Simulation summary

1. AsCd4I2Sb (I-4): PET-OMat-S (machine-learned potential) lowest optical phonon at the zone centre (negative if imaginary) 22.86 cm⁻¹
2. BrI2In (P-1): HSE06+BSE binding energy of the lowest direct exciton 1.102 eV